compound  space group  case  functional  remark  computed gap between filled and empty levels [eV]
W4SeTe7  No. 8  Sb(Te) (site 4 of 7), with 7.14% antimony  r2SCAN+rVV10  -  0.000
B2NP  No. 8  neutral V(B) (site 2 of 6), 24 atoms per supercell  PBEsol  -  0.000
ScGe2SbTe5  No. 156  Cl(Te) (next to 3 Ge and 3 Sb), 1 in every 20 substituted  rev-vdW-DF2  doubtful: the moment doesn't fit the electron count, so bands are partly filled on this k-mesh  0.000
BaSeS  No. 9  Br(S), 1 in every 8 substituted  PBE  -  0.000